Calculated properties

At the Stillinger-Weber (force field) level, ordered Cd0.8Hg0.2Te (I-4) shows a stiffness matrix element C44 of 22.24 GPa.
At the PET-OMat-S (machine-learned potential) level, ordered Pb3Cd0.5Hg0.5SeTe3 (Imm2) shows a bulk elastic modulus of 23 GPa.